* Ba2NbPbO6 (space group P4/mmm): GGA-PBEsol DOS near EF (about ±0.2 eV) 0.087 states/eV per atom
* FeSe (space group #129): SCAN (remark: doubtful) DOS near EF (about ±0.2 eV) 0.721 states/eV per atom, mean Fermi speed 2.536 10⁵ m/s
* Hg2SSe (space group #38): LDA DOS near EF (about ±0.2 eV) 0.382 states/eV per atom, mean Fermi speed 5.815 10⁵ m/s
* 1T-NbTe2 (space group P-3m1): PBE+D3(BJ) DOS near EF (about ±0.2 eV) 0.669 states/eV per atom, mean Fermi speed 4.498 10⁵ m/s, modulus of rigidity (Hill average) 34.68 GPa, Young's modulus E in the Hill approximation 83.90 GPa, stiffness matrix element C11 123.5 GPa, stiffness matrix element C12 26.41 GPa
* C15 HfV2: rSCAN DOS near EF (about ±0.2 eV) 2.159 states/eV per atom
* PtPdTe4 (space group #10), -1% equibiaxial strain in (001): GGA-PBEsol DOS near EF (about ±0.2 eV) 0.451 states/eV per atom, energy relative to the unstrained structure 1.729 meV/atom, mean in-plane stress (negative in compression) -1.148 GPa
* Sn4C3Ge (space group P3m1), -1.2% biaxial strain in the (11-20) plane: rev-vdW-DF2 DOS near EF (about ±0.2 eV) 0.219 states/eV per atom, energy relative to the unstrained structure 3.213 meV/atom, mean in-plane stress (negative in compression) -1.965 GPa
* nickeline (NiAs) (space group #194), relaxed from P63/mmc: PBE+SOC DOS near EF (about ±0.2 eV) 0.599 states/eV per atom